At the r2SCAN with HSE06 band edges level, Al₂O₃ with a largely disordered CaW overlayer, with 7 interfacial O atoms per nm² (remark: a learned potential made the glass; doubtful) shows a φBp of 5.127 eV.
At the r2SCAN with HSE06 band edges level, HfSiO₄ with a crystalline Zr overlayer, with 7 interfacial O atoms per nm² (remark: a learned potential made the glass; doubtful) shows a φBp of 4.81 eV.
At the r2SCAN with hybrid band edges level, the Hf₀.₆Ti₀.₄O₂/4H-SiC heterojunction (remark: a learned potential made the glass) shows an Ev(4H-SiC) - Ev(Hf₀.₆Ti₀.₄O₂) of 1.967 eV.
According to r2SCAN with HSE06 band edges, SiO₂ with a Mo₃Al overlayer (remark: a learned potential made the glass; doubtful) has a φBp of 5.252 eV.